According to ωB97X-D3(BJ), gaseous MgCl(NH2)⁺ (doublet, cation of: amidochloromagnesium) has a distance between Mg and Cl of 2.121 angstrom, a distance between Mg and N of 2.092 angstrom and a Cl-Mg-N bond angle of 180 deg.
According to transition-state theory on HSE06-D3(BJ)//r2SCAN+rVV10, the reaction [C2F3O2]* + Hf(NMe2)4 → NMe2* + [C2F3O2]Hf(NMe2)3 (Hf(NMe2)4 = tetrakis(dimethylamido)hafnium) at a full inhibitor layer of CF3COOH (bound by CF3COOH + NH2* → C2O2F3* + NH3; 3.4 per nm²) on amorphous Si₃N₄ film surface with NH₂ and NH site densities of 4.3 and 4.3 nm⁻², respectively (in-plane cell area 1.16 nm², pressure of the gas 10 Pa) (remark: not checked against measurements; an unconfirmed saddle; its edge-sharing tetrahedra may be unusually reactive; one patch of a glass that a learned potential made; the slab has a lower form; with estimated vibrations) has a log10 of the site-normalized net reaction rate in s⁻¹ at 150 °C, with competing channels neglected of -34.4, a log10 of the site-normalized net reaction rate in s⁻¹ at 250 °C, with competing channels neglected of -29.0 and a log10 of the site-normalized net reaction rate in s⁻¹ at 350 °C, with competing channels neglected of -25.3.
According to r²SCAN, Sb substituting for Ru at the (111) coherent twin boundary in elemental ruthenium [Fm3̄m] (remark: not checked against measurements; the reference site may not be converged) has a segregation energy at the site closest to the fault plane (negative = bound) of 0.414 eV and a segregation energy at the lowest-energy site near the fault (negative = bound) of -0.014 eV.
At the r2SCAN on PBEsol geometries level, C atoms randomly occupying interstitial sites in cobalt metal [P6₃/mmc] (3.1 for every 100 sites of the host lattice, starting from ferromagnetic order) (remark: this functional tends to overestimate metals' moments) shows a Fermi-level DOS per atom of 0.76 states/(eV atom).
According to LAK on r2SCAN geometries, a Ga atom (bonded to 4 O; 2.82 Å from the defect) at interstitial H (charge -1; as a hydroxyl; nearest metals Ga at 2.3 Å, Zn at 2.5 Å, Ga at 2.7 Å, Ga at 2.8 Å and Zn at 3.0 Å) in InGaZnO₄ (amorphous, low density, 4.75 g/cm³) (remark: such values missed their lab check; a learned potential made the glass; it may ionize in a larger cell; metals trap two of the electrons, and in HSE06 such forms are almost never as stable as charge +1; includes a lasting rearrangement of the glass) has a nuclear quadrupole coupling constant C_Q of ⁷¹Ga of -12.2 MHz.
At the RPBE-D3//r2SCAN+rVV10 level, SiH₂I₂-adsorbed hydroxylated bixbyite Y₂O₃ (111) surface, 3.1 bridging OH groups/nm² (coverage 0.52 per nm², reacted: split into SiH2 (on O) and 2 × I (on Y), 2 I-Si bonds opened) (remark: not checked against measurements; other products may be lower) shows a reactive chemisorption energy, gas-phase reference (negative = exothermic) of -4.24 eV.
At the scalar-relativistic MP2 level, a two-atom system of uncharged Li and Na in free space (vs. E_cm, classical scattering on the repulsive part of V(r), lowest state found) (remark: not checked against measurements) shows a momentum-transfer cross section at 100 eV of 1.24 Å², a momentum-transfer cross section at 300 eV of 0.537 Å², a momentum-transfer cross section at 1000 eV of 0.167 Å² and a momentum-transfer cross section at 3000 eV of 0.0506 Å².
According to HSE06 on r2SCAN geometries, Cu_i at the undissociated 60° dislocation core in elemental silicon [Fd3̄m] (Burgers vector 1/2⟨110⟩, line along ⟨110⟩, glide plane (111), core structure: glide set, with a 5/7 ring and its core atoms paired along the line, one defect per 15.4 Å of line) (remark: not checked against measurements) has a thermodynamically stable defect charge state at the core, midgap Fermi level of 1 e, a most stable charge state in the bulk with the Fermi level at mid-gap of 1 e and a Fermi level above the bulk VBM at which the defect in the bulk changes between charge states +1 and 0 of 1.05 eV.
At the r2SCAN + T-matrix and Boltzmann transport level, a Be atom occupying a Zn lattice site (Be(Zn)) in zinc-blende ZnSe (electrically neutral) (remark: this method missed its lab check; a lower structure may have been missed; this charge state may not be the stable one) shows a lattice thermal conductivity at 300 K for a defect concentration of 1 × 10¹⁷ cm⁻³ of 18.2 W m-1 K-1, a lattice thermal conductivity (LTC) with 1 × 10^18 defects/cm^3 at T = 300 K of 18.1 W m-1 K-1, a lattice thermal conductivity (LTC) with 1 × 10^19 defects/cm^3 at T = 300 K of 17.8 W m-1 K-1, a lattice thermal conductivity κ_L (300 K, 1e20 defects/cm³) of 15.5 W m-1 K-1 and a κ_ph (T = 300 K, n_def = 1 × 10²¹ cm⁻³) of 9.45 W m-1 K-1.
According to r2SCAN-D4//ωB97X-D3(BJ), gas-phase dissociative attachment (e + CH₂FCH₂ → CH₂ + CH₂F⁻) (parent molecule: 2-fluoroethyl radical) (remark: not checked against measurements) has an E_th (thermochemical, 0 K) of 4.08 eV.
According to r2SCAN+rVV10, the reaction C5H7O2* + NH3 → Hacac + NH2* at a full inhibitor layer of acetylacetone (enol) (bound by Hacac → C5H7O2* + ½ H2; 2.7 per nm²) on bare Cu(111) (1.48 nm² cell) (remark: this method missed its lab check on layers' densities and losses; other bonds change too) has a TS energy relative to separated reactants of 0.29 eV, a reaction energy to the adsorbed products, relative to the separated reactants of 0.17 eV, a ΔE_rxn (separated reactants → separated products) of 0.82 eV and a desorption energy E_des of the gas-phase product of 0.65 eV.
According to r2SCAN+rVV10, the reaction O-H* + SiH(NMe2)3 → O-SiH(NMe2)2* + HNMe2 (first ligand exchange) on hydroxylated α-Al2O3(0001), with 15.3 bridging OH per nm² (1.37 nm² cell) (remark: this method missed its lab check on barriers; a more strongly bound state lies off this path) has an E_a from the adsorbed state of 1.40 eV and a max(E_j − E_i) over all states i and later states j of the reaction path, including the desorbed state of 1.40 eV.
At the scalar-relativistic r2SCAN level, a two-atom system of uncharged Ga and Tc in free space (energetically lowest electronic state obtained) shows a highest occupied molecular orbital (HOMO) energy at r = 2.2 Å of -4.38 eV.
According to PBEsol + transition-state theory with r2SCAN vibrations, Ru2Si [Pnma] (0.2 at.% excess Ru) (remark: the same calculation in r2SCAN missed its lab check on diffusion in compounds; a lower path may exist) has a diffusion activation energy Q of Si in the c direction at 300 °C (net atomic transport, not tracer) of 4.66 eV, a log10 of the mass-transport (non-tracer) diffusion coefficient of Si along the c axis in cm²/s at 100 °C of -60.6, a log10 of the mass-transport (non-tracer) diffusion coefficient of Si along the c axis in cm²/s at 300 °C of -39.0 and a log10 of the mass-transport (non-tracer) diffusion coefficient of Si along the c axis in cm²/s at 400 °C of -32.9.
At the optB88-vdW//rev-vdW-DF2 level, the dissociation of adsorbed AlClI₃ into adsorbed AlClI₂ and I on the Al/Ir-terminated IrAl(110) surface (remark: the same calculation in rev-vdW-DF2 missed its lab check; a bond is so stretched that an adsorbate may be little more than its pieces; the saddle has no imaginary mode on a rigid slab; further bonds break past the saddle) shows a transition-state energy relative to the adsorbed reactant of 0.01 eV.
According to optB88-vdW//rev-vdW-DF2, the CHNC* → CH* + CN* reaction on silicon-terminated IrSi(011) (axes b < a < c) (remark: the same calculation in rev-vdW-DF2 missed its lab check) has a transition-state energy relative to the adsorbed reactant of 1.08 eV.